First-principles data

According to rVV10, AsBrTe (No. 156) has an elastic constant C13 of 19.27 GPa, an elastic constant C33 of 39.48 GPa, an elastic constant C44 of 15.75 GPa and a Poisson's ratio (Hill average) of 0.266.
At the AM05 level, Al$_{2}$CNSc$_{4}$ (No. 164) (remark: doubtful: it includes the strain energy of another functional's geometry) shows a formation energy of -0.8 eV per atom.
According to HSE06, CsCl-type CoFe ((110) plane strained biaxially by -1.2%) has a density of states within about 0.2 eV of the Fermi level of 0.133 states/eV per atom, a spin polarisation near the Fermi level of 70.63 %, a largest spin moment on one atom of 3.326 μB, an energy relative to the unstrained cell of 3.948 meV/atom and a mean in-plane stress, positive in tension of -4.786 GPa. Experimentally, unstrained CoFe (Pm-3m) has an ordered moment of 2.8 μB (for Fe, ordered alloy, approximate, neutron diffraction and magnetization).
According to r²SCAN, Cd$_{6}$S$_{4}$SeTe (No. 156) has a lowest optical phonon at the zone centre (negative if imaginary) of 20.13 cm⁻¹, a mean lattice thermal conductivity at 300 K of 4.015 W/(m K), a lattice thermal conductivity across the c axis at 300 K of 4.552 W/(m K) and a mean lattice thermal conductivity at 300 K with a single isotope of each element of 4.101 W/(m K).